First-principles data

trigonal Cu3Na3OTe2 [#157] was studied in r2SCAN, of the electrons alone, at long wavelengths, where its optical refractive index equals 2.749 and its birefringence equals 0.918.

monoclinic LaLi3O3 [#11] was studied in r²SCAN, where its mass density equals 4.15 g/cm^3, its decomposition energy ΔEd (compound minus competing phases) equals 111 meV atom⁻¹ and its energy of cohesion equals 4.93 eV per atom.

trigonal Mo2AlTlO8 [#164] was studied in PBEsol, where its enthalpy of formation equals -2.1 eV per atom.

Within PBEsol, cubic YBa2AsO6 [#225] is found to have a calculated smallest valence-to-conduction band separation at the same k-point of 3.58 eV.

cubic InPd2Sb [#225] was studied in r²SCAN, where its degree of current spin polarization (negative when minority-spin dominated) equals 0.0 %, its lowest intraband plasma frequency over all polarization directions equals 5.73 eV, its largest plasma energy ħω_p along any direction equals 5.73 eV, its ρ0λ equals 11.6 10⁻¹⁶ Ω m², its ρλ figure of merit along the optimum axis equals 11.6 10⁻¹⁶ Ω m² and its worst-axis ρλ product equals 11.6 10⁻¹⁶ Ω m².

Within r²SCAN, rhombohedral Al4SrLi2 [#166] is found to have a phonon-limited resistivity along the most conductive direction at 300 K of 31.23 uOhm cm, an electrical resistivity anisotropy ratio (max/min) of 1.33, a phonon contribution to the resistivity at 77 K (Ziman formula, r2SCAN meta-GGA) of 5.56 uOhm cm, a phonon-limited (1/ρ)(dρ/dT) at T = 300 K from r2SCAN of 0.369 % per K, a r2SCAN Drude scattering time τ at 300 K of 8.7 fs and a r2SCAN plasma frequency of 4.08 eV.

rhombohedral VZn2PO6 [#146] was studied in harmonic phonons (r2SCAN+U, with PBEsol+U's Born charges), where its lowest optical phonon frequency at Γ from r2SCAN+U (negative if imaginary) equals 108 cm^-1, its highest Γ-point phonon frequency without LO-TO splitting (r2SCAN+U) equals 802 cm^-1, its lowest phonon frequency at cell-doubling wave vectors (r2SCAN+U, negative if imaginary) equals 86 cm^-1, its r2SCAN+U most negative phonon frequency (0 if no imaginary modes) equals 0 cm^-1, its phonon ω_max (r2SCAN+U) equals 822 cm^-1 and its centroid of the r2SCAN+U phonon DOS equals 413 cm^-1.

Within PBEsol, NbSeS [P63mc] is found to have an enthalpy of formation of -1.0 eV per atom.